Simulation summary

According to rev-vdW-DF2, the reaction MoH2(EtCp)2* → MoH(EtCp)2* + H* on Mo(110) precovered with 9.1 H per nm² (A = 1.75 nm²) (remark: this method missed its lab check on clean surfaces' barriers; an adsorbate's ring lies on the surface, and has nearly left its metal) has a forward activation barrier from the adsorbed reactant of 0.24 eV. According to optB88-vdW//rev-vdW-DF2, AlH2I on the Al-terminated (10-11) surface of Ni2Al3 (remark: the same calculation in rev-vdW-DF2 missed its lab check on binding energies) has a free energy of adsorption with harmonic vibrational contributions at 200 °C and 10 Pa of -1.26 eV, a free energy of adsorption with harmonic vibrational contributions at 300 °C and 10 Pa of -1.00 eV and a free energy of adsorption with harmonic vibrational contributions at 400 °C and 10 Pa of -0.74 eV. According to ωB97M-V/SMD//B3LYP-D4 with 12 explicit outer waters, the conversion of [Sn(C2H3O2)(OH)3(H2O)2] to [Sn(C2H3O2)2(OH)2(H2O)2] in water with uptake of C2H4O2 and release of H2O (ligand, in any protonation state: acetate) (remark: not checked against measurements, and ωB97M-V/SMD's mean absolute error on binding constants is 2.5 log units) has a log K at 25 °C of 0.6 and a standard Gibbs energy of reaction (ΔrG°) at 25 °C of -3.2 kJ mol⁻¹. At the HSE06 ΔSCF on r2SCAN+rVV10 geometries level, a C atom (in a molecule with no bond to the surface; bonded to 2 H and 2 C) of intact adsorbed EtCOOH on hydroxylated α-Al2O3(0001) (15.3 bridging OH/nm²) (adsorbed at an areal density of 0.73/nm²) shows a BE(C 1s) relative to E_vac of the surface prior to adsorption (single-line experimental calibration) of 290.38 eV. At the B3LYP-D4/C-PCM level, the cleavage of the silicon–bromine bond by aqueous F⁻ on a halogen-etched silicon surface modeled as a Si(SiH3)3–Br cluster (+1 explicit H2O, [etchant] = 1 M, associative route) (remark: this method missed its lab check; rough, as its top isn't a saddle; with so few waters the barrier may be far off) shows a free energy difference at 25 °C between the two points that fix the ωB97M-V barrier (upper minus lower) of 32.9 kJ mol⁻¹. According to PW6B95-D3(BJ)//ωB97X-D3(BJ), the reactant-side complex (gas-phase ligand exchange, RhCl3 + SiH3N(CH3)2 → Rh(N(CH3)2)Cl2 + SiH3Cl) (2S+1 = 1) (remark: not checked against measurements; a ground state's spin is unsure) has an enthalpy relative to the separated reactants at 298 K of -174.6 kJ mol⁻¹. At the r2SCAN on r2SCAN+rVV10 geometries level, a surface O atom (bonded to 2 Hf, and to B of the adsorbate; 0.1 Å above the adsorbate-free surface's top heavy atom; one of 2 alike) beside reacted BF3 (split into BF2 (on Hf and O) and F (on Hf)) on bare monoclinic HfO2(001) (coverage 0.95 per nm²) (remark: the surface is metastable, as it has a lower form; other products may be lower) shows a Bader atomic charge q(O) in the electronic ground state of -1.47 e, a Bader charge on O in the core-hole state, including the charge of the hole of -0.85 e and an initial-state O 1s CLS range over like atoms (max − min) of 0.18 eV. At the r2SCAN level, Cr at the Σ5 symmetric tilt grain boundary on the (210) plane with [001] tilt axis in fcc Rh (solute concentration at the boundary of 1 atom/0.81 nm²) (remark: only its sign was checked against measurements; the host has moments that may be an artifact) shows a solute-induced change in the work of separation per solute atom in the Rice-Wang model, solute staying where cleavage leaves it (negative = embrittling) of 0.15 eV and a solute-induced change in work of separation, without solute migration to a more stable surface site of 0.03 J m-2. At the ωB97M-V/SMD//B3LYP-D4 level, the first intermediate (IM1) of the aqueous Hf(OH)F2-OHf(OH)3 + H3PO4 reaction (Hf–O cleavage, HfO2 cluster model) (3 further explicit waters, etchant at 1 mol/L, a path on which the metal first binds the new group; at this point: with the bond whole and a new group other than water on the metal) shows a Wiberg index of the scissile Hf–O bond to the leaving group of 0.47, a partial charge on the central Hf from IAO population analysis of 1.83 e and an IAO partial charge of the leaving oxygen atom of -0.82 e. According to G0W0@ωB97X-D3(BJ)//ωB97X-D3(BJ), gaseous ZrI4 (name: zirconium tetraiodide) (remark: not checked against measurements) has an EB of occupied level 1 (numbered from the HOMO, degenerate levels grouped) of 9.8 eV, an EB of occupied level 2 (numbered from the HOMO, degenerate levels grouped) of 10.6 eV, an EB of occupied level 3 (numbered from the HOMO, degenerate levels grouped) of 11.0 eV, an EB of occupied level 4 (numbered from the HOMO, degenerate levels grouped) of 11.2 eV, an EB of occupied level 5 (numbered from the HOMO, degenerate levels grouped) of 11.9 eV and an EB of occupied level 6 (numbered from the HOMO, degenerate levels grouped) of 20.9 eV. According to transition-state theory on r2SCAN+rVV10, the reaction Si-O + HBr → Si-Br + H-O of one molecule with one Si-O bond in amorphous SiOCN with 11% H (modelled as Si40O40N18C10H14) (at one 1.62 Å bond picked as typical, with the attacked Si bonded to 3 O and 1 N, and the leaving O to 2 Si at an angle of 120° to the bond) (remark: not checked against measurements; the glass is a bond-switching model; the highest of 2 saddles; the attacked bond doesn't fully break; the search may have missed a lower form; no tunnelling or back reaction) has a lg A at 900 °C (prefactor A in s⁻¹, incl. ZPVE contribution) of 12.2. At the r2SCAN level, wurtzite ZnO with Ca on 41.7% of the cation sites (stress-free, one quasi-random Zn28Ca20O48 cell, lowest unconstrained path found for polarization reversal in 48 formula units) (remark: not checked against measurements) shows an energy barrier for polarization reversal of 19.3 meV per formula unit. At the r2SCAN+rVV10 level, initially bare GaAs(110), after adsorbing 13.3 F per nm² (1.35 nm² cell) (remark: a rebuilt layer, which a real surface needn't reach) shows a mean atoms-in-molecules (AIM) charge on added F attached to 2 Ga and sitting more than 0.6 Å below the highest of them of -0.76 e and an average F-Ga bond length for added F bonded to 2 Ga (at least one of them more than 0.6 Å above the F) of 1.941 Å. According to PBEsol ΔSCF on r2SCAN+rVV10 geometries, a C atom (in C12H31MoN4; bonded to 3 H and N; C-N 1.46 Å; one of 2 alike) of reacted Mo(NtBu)2(NMe2)2 (turned into C12H31MoN4 (with H from the slab, on O)) on Si(100)-(2×1), with one OH and one H on each dimer, and every OH on the same side of the row (coverage 0.42 per nm²) (remark: not checked against measurements; the surface is metastable, as it has a lower form; other products may be lower) has a C 1s XPS binding-energy shift relative to C bonded to 3 H and N in gaseous (tBuN)2(Me2N)2Mo of -1.24 eV. At the r2SCAN on r2SCAN+rVV10 geometries level, a Ti atom (in Cl3Ti; bonded to 3 Cl, and to 2 O of the surface) of the adsorbed product of the step O-H* + TiCl4 → O-TiCl3* + HCl on (111) facet of Y2O3 in the bixbyite structure, hydroxylated to 3.1 bridging OH per nm² (adsorbed at an areal density of 0.52/nm²) (remark: the product may have lower forms; less sure, as electrons probably drifted into a level that the hole pulls down) shows a Bader charge on Ti in the core-hole state, including the charge of the hole of 1.85 e and a Bader electrons gained by the adsorbate upon core-hole creation (overestimates the charge transfer) of 0.77. At the ωB97M-V/SMD//B3LYP-D4 with no outer waters and a literature proton hydration energy level, the ionization equilibrium [In(CH2N5)(CH3N5)(OH)(H2O)3]⁺ ⇌ H⁺ + [In(CH2N5)2(OH)(H2O)3] in aqueous media (ligand, in any protonation state: 5-aminotetrazolate) (remark: this method missed its lab check; the method's mean absolute error on like measurements is 4.1 log units) shows a pKa value at 25 °C of 3.4 and a standard Gibbs energy of reaction (ΔrG°) at 25 °C of 19.3 kJ mol⁻¹. At the HSE06 ΔSCF on r2SCAN+rVV10 geometries level, an O atom (in C2H3O2; bonded to C, and to Al of the surface) of reacted acetic acid (split into C2H3O2 (on Al) and H (on O)) on AlN(0001) with 75% OH and 25% H2O on the top-layer Al sites (adsorbed at an areal density of 1.00/nm²) (remark: not checked against measurements; the slab has an unscreened polarization field; the surface is metastable, as it has a lower form; other products may be lower) shows an O 1s binding energy minus that of O bonded to C in gaseous AcOH of -0.92 eV. At the ωB97M-V/SMD//B3LYP-D4 level, the aqueous cleavage of the Ga-O bond of Ga(OH)2(H2O)-OSn(OH)3 (a cluster model of an oxide of In, Ga, Zn or Sn, such as IGZO or ITO) by HF with H3O⁺ (3 further explicit waters, etchant at 1 mol/L, its parts already together, a path on which the metal first binds the new group) (remark: this method missed its lab check; the metal has fewer neighbors than in many solids, so may react far more easily than its film; the metal may hold too few waters; ωB97M-V's barriers on metals are below measured ones; forms with a further bridge, which can be much lower, were left out) shows a gas-phase electronic contribution to the activation free energy at 25 °C of 42.9 kJ mol⁻¹, a solvation part of ΔG_act (continuum model, T = 25 °C) of 12.3 kJ mol⁻¹, a ZPE contribution to ΔG‡ at 25 °C of -2.5 kJ mol⁻¹, a thermal enthalpy correction to ΔG‡ (excluding ZPE) at 25 °C of -2.8 kJ mol⁻¹ and an entropic contribution (−TΔS‡) to the Gibbs free energy of activation at 25 °C of 4.3 kJ mol⁻¹. According to B3LYP-D4/C-PCM, the 1st TS of Ta-O scission in Ta2O5 wet etching (etchant HF, water solvent, cluster model TaO(OH)2-OTaO(OH)2) (3 further explicit waters, etchant at 1 mol/L, a path on which the metal first binds the new group; at this point: Ta-F forms) has an imaginary-mode frequency νi (magnitude) of 87 1/cm. According to r2SCAN ΔSCF on HSE06 geometries, an Al atom (bonded to 5 O at 1.80 to 1.90 Å; 3.4 Å from the defect's centre; 4.0 Å into the amorphous Al2O3 from the interface) at an O vacancy (charge 0; 1.9 Å into the amorphous Al2O3 from the interface) in a stack of amorphous Al2O3 layer on beta-Ga2O3(-201) (remark: atoms' shifts narrowly missed their lab check; one small model of the interface; the glass has partly ordered; the frozen core made Al's shifts 12% off in test molecules) has a ΔBE (Al 2p, same atom, with defect minus without) of -0.10 eV. According to optB88-vdW//rev-vdW-DF2, the reaction Hf(CH3NCH2)(N(CH3)2)2(Cp)* → Hf(N(CH3)2)2(Cp)* + CH3NCH2* on Si-terminated HfSi(210) (axes b < c < a) (remark: the same calculation in rev-vdW-DF2 missed its lab check; no saddle was found on the path) has a peak energy of the proposed reaction pathway with respect to the adsorbed reactant of 0.29 eV. At the r2SCAN level, an ordinary Si–O bond near the interface between the SiO2 film and Si0.5Ge0.5(001) strained to match Si (0.6 Å into the Si0.5Ge0.5 from interface 1, total charge 0, reaction: Si-O + NH3 → Si-NH2 + H-O) (remark: one path at one site in one model; the bonds that change differ from those named; not checked against measurements) shows a relative energy of the initial state (zero: separated neutral site and NH3 gas molecule) of 0.30 eV and a ΔEFS vs. neutral site + NH3(g) of 1.82 eV. According to DD-PBE0 on HSE06 geometries, an iron-for-indium substitution in zinc-blende InP (charge -1, spin 2, about D2d symmetry, nucleus: In with 4 P at 2.54 to 2.57 Å, 4.13 Å from the atom with the most spin, mean of 8 alike) has a net unpaired spin inside the atomic Voronoi polyhedron of 0.009 electrons. According to r2SCAN ΔSCF on r2SCAN+rVV10 geometries, a Cl atom (bonded to W) of intact adsorbed WOCl4 on clean CoSi2(111) with the surface stacking sequence Si/Co/Si (adsorbed at an areal density of 0.91/nm²) (remark: not checked against measurements; partly dissociated, with a bond stretched by over 18%; at best metastable, as a reacted form is lower) has a Cl 2p3/2 BE shift, initial-state part (adsorbate-free surface WF added, reference: Cl bonded to W in gas-phase WOCl4) of -0.48 eV.